First-principles data

crystal	symmetry	theory	remark	net moment [μB per atom]
monoclinic Y4NCl5	C2/m	vdW-DF3-opt2	-	0.00
HfBeBi	P4/nmm	r²SCAN+rVV10	-	0.00
Ca2Pb3O8	C2/m	r2SCAN	-	0.00
FeCo4Ga	P3m1	r2SCAN	-	1.64
rhombohedral ordered MgSe0.2S0.8	R-3m	r2SCAN	-	0.00
cubic rubidium hexachlorotechnetate(IV)	Fm-3m	r²SCAN+rVV10	-	0.00
Sc2FeAl4Si2	I4/mmm	r2SCAN	-	0.00
trigonal BiSb2Te3	P-3m1	HSE06	-	0.00
trigonal MgZn2As2	P-3m1	r²SCAN+rVV10	-	0.00
Fe2Ni5	C2/c	r2SCAN	-	1.37
rhombohedral Y2TiNi3	R-3m	r2SCAN	-	0.00
monoclinic SrLaMgRuO6	Pc	r2SCAN	-	0.00
cubic MnPt6Cu	Fm-3m	r2SCAN	-	0.00
trigonal DyAl2Si2	P-3m1	r2SCAN	4f moments left out	0.00
hexagonal LaMg2ZnP3	P63/mmc	r2SCAN	-	0.00
InGeTe3	P-31m	rev-vdW-DF2	-	0.00
orthorhombic Rh2InSi	Pmmn	r2SCAN	-	0.00
orthorhombic InAl2P3	Imm2	r²SCANh	-	0.00
tetragonal ScFeC2	P4/nmm	r2SCAN	-	0.00
Pb5Ti5O14	P1	r²SCAN+U	-	0.00
trigonal RaSr2O3	P-3m1	r2SCAN	-	0.00
rhombohedral Co4Ni3	R-3m	r²SCAN+rVV10	-	1.33
Sr3La4O9	Cc	HSE06	-	0.00
trigonal Cu7Te4	P-3m1	r²SCAN+rVV10	-	0.00
monoclinic Ta2Te4O13	Pc	r2SCAN	-	0.00
orthorhombic Y3Ga3Si	Imm2	r2SCAN	the magnetic order is undecided	0.10
rhombohedral Sr6YAl(BO3)6	R-3	HSE06	-	0.00
monoclinic Ba2GeAs2	P21/c	r²SCAN+rVV10	-	0.00
rhombohedral Zr4BN3	R-3m	r2SCAN	-	0.00
orthorhombic barium digermanate	Cmce	HSE06	-	0.00
trigonal Ca9In3O2	P-3m1	r2SCAN	the magnetic order is undecided	0.02
orthorhombic MgHg2Te3	Imm2	r²SCANh	-	0.00